r²SCAN+D3(BJ) predicts that BaSrGa4 in F-43m has a density of states within about 0.2 eV of the Fermi level of 0.517 states/eV per atom.